Calculated properties

Calculations on the (11-20) surface of AlBN2 (space group P3m1) (5.7 Å film) with PBEsol+D3(BJ) yield an ionisation energy of 5.14 eV. With HSE06@PBE, we obtain for a sheet of BiSbS3 (space group P21/m) (3 layers) an ionisation energy of 6.08 eV. With PBE, we obtain for the PbSiC2(11-20) surface (space group P6_3mc, no. 186) (d_slab = 3.4 Å) an ionisation energy of 4.74 eV. Calculations on the (010) surface of Ga3AlN4 (space group Cm) (7.9 Å film) with LDA yield an ionisation energy of 6.10 eV. Calculations on the lonsdaleite Ge(11-20) surface (H-terminated 4.0 Å slab) with HSE06 yield an ionisation energy of 5.86 eV. With PBE0@PBE, we obtain for a nanosheet of GaSe an ionisation energy of 6.66 eV. Calculations on the (100) surface of PbSnOF2 (space group Pmmn) (11.9 Å film) with PBE+D3 yield an ionisation energy of 5.88 eV. Calculations on a nanosheet of In2TeS with RPBE (remark: doubtful) yield an ionisation energy of 5.70 eV. With PBEsol, we obtain for the (100) surface of LiZnPS4 (space group I-4) (11.4 Å film) an ionisation energy of 6.26 eV. Calculations on a sheet of GeS with LAK yield an ionisation energy of 5.19 eV. With r2SCAN, we obtain for the (010) facet of alumotantite (AlTaO4) (d_slab = 11.3 Å) an ionisation energy of 7.37 eV. Calculations on a nanosheet of Sn4SeS7 (space group P3m1, no. 156) (1-layer slab) with optB86b-vdW (remark: doubtful) yield an ionisation energy of 6.65 eV. Calculations on the (100) surface of Ga2S3 (space group Imm2) (12.6 Å film) with HSE06 yield an ionisation energy of 6.65 eV. With LDA, we obtain for the (001) facet of niningerite (MgS) (d_slab = 10.4 Å) an ionisation energy of 5.94 eV. Calculations on a (001)-oriented film of ZrO2 (≈8 Å thick, Zr → Sn substitution at the outermost Zr sites) with HSE06@PBE yield an ionisation energy of 7.41 eV. With AM05, we obtain for the wurtzite-derived ZnSiN2(100) surface (d_slab = 5.2 Å) an ionisation energy of 5.52 eV. With r2SCAN, we obtain for the (11-20) surface of Pb3SSeTe (space group P3m1) (4.3 Å film) an ionisation energy of 4.97 eV. With HSE06@PBE, we obtain for a nanosheet of MoSeTe (space group Cm, no. 8) (2-layer-thick film) (remark: doubtful) an ionisation energy of 4.92 eV. With PBEsol, we obtain for the HfTiO4(010) surface (space group P2_12_12, no. 18) (d_slab = 10.1 Å) an ionisation energy of 6.78 eV. Calculations on the (11-20) surface of CdZnS2 (space group R3m) (7.9 Å film) with PBEsol yield an ionisation energy of 6.04 eV. With PBE, we obtain for the B1 BaTe(110) surface (d_slab = 17.5 Å) an ionisation energy of 3.94 eV. As measured, BaTe (cubic, Fm-3m) has an ionisation energy of 4.8 eV (298 K, photoelectric threshold). Calculations on the Al5PAs4(11-20) surface (space group R3m, no. 160) (d_slab = 4.0 Å) with HSE03 yield an ionisation energy of 6.09 eV. Calculations on the rock-salt RbCl(001) surface (space group Fm-3m, no. 225) (d_slab = 13.1 Å) with PBEsol yield an ionisation energy of 6.05 eV. With HSE06@PBE, we obtain for the Ga2AlP3(11-20) surface (space group P3m1, no. 156) (d_slab = 5.8 Å) an ionisation energy of 5.94 eV. Calculations on a nanosheet of SnPtS4 (space group P2/m, no. 10) (3-layer-thick film) with HSE06@PBE yield an ionisation energy of 6.53 eV. Calculations on the γ-TaNO(100) surface (d_slab = 12.4 Å) with HSE06@PBE yield an ionisation energy of 7.69 eV. With HSE06@PBE, we obtain for the (100) surface of GeSiO4 (space group Cmmm) (6.1 Å film) an ionisation energy of 9.59 eV. Calculations on the AuInSe2(11-20) surface (space group R3m, no. 160) (d_slab = 4.3 Å) with PBEsol yield an ionisation energy of 5.62 eV. With HSE06, we obtain for the BiCuSeO(100) surface (space group P4/nmm, no. 129) (d_slab = 7.7 Å) an ionisation energy of 4.66 eV. With RPBE, we obtain for the layered hexagonal AlN(11-20) surface (d_slab = 9.9 Å) an ionisation energy of 4.54 eV. Experiment gives AlN (P63mc) an ionisation energy of 9.5 eV (air-exposed epitaxial film, unchanged after sputter and anneal, synchrotron ARUPS). With PBE, we obtain for the (100) surface of ScAlPAs (space group Pmn21) (8.2 Å film) (remark: doubtful: the cells may differ in a second way, such as a distortion that only some of them made, so their differences needn't come from the stated change) an ionisation energy of 4.61 eV. With PBEsol, we obtain for the SbBN2(11-20) surface (space group R3m, no. 160) (d_slab = 8.6 Å) (remark: doubtful: the cells may differ in a second way, such as a distortion that only some of them made, so their differences needn't come from the stated change) an ionisation energy of 4.57 eV.